Simulation summary

Task: estimate the r2SCAN meta-GGA result for La2Mg2Ru (C2/c).
Answer: mean Bader basin volume (La) 29.0 Å³, mean Bader basin volume (Mg) 16.7 Å³ and mean Bader basin volume (Ru) 41.6 Å³